First-principles data

Task: estimate the PBEsol+U result for a freestanding sheet of AmOI.
Answer: IP 6.16 eV

Task: estimate the DFT-r2SCAN result for orthorhombic BaVSSe2 (Amm2) (FM ordering).
Answer: volume 24.5 Å³/atom

Task: estimate the DFT-PBEsol result for W3Al (P4/mmm).
Answer: density of states within about 0.2 eV of the Fermi energy 0.791 states/eV per atom

Q: What does DFT-HSE06 give for cubic CaTiF6 (Fm-3m) (ε_biax = +2% in the (001) plane, all other strains zero) (remark: doubtful)?
A: The me* is 5.09 m₀.

Task: estimate the MACE-MPA-0 (machine-learned potential) result for monoclinic ZrIr3Ge2Si2 (Pm) (remark: without LO-TO splitting).
Answer: maximum zone-center phonon frequency (no LO-TO splitting) 413 cm^-1

Q: What does DFT-PBEsol give for Sr2ZrPdO6 (P4/mmm) (P4/mmm order with 67% unlike pairs)?
A: The volume is 13.1 Å³/atom.

Task: estimate the DFT-r2SCAN result for InAl3As4 (P2/c).
Answer: theoretical band-gap energy 0.00 eV

Task: estimate the DFT (LDA) result for monoclinic Cu4PbSiS4Se2 (Cm) ((001)-plane biaxial strain: -3.6%).
Answer: density of states within about 0.4 eV of the Fermi energy 0.333 states/eV per atom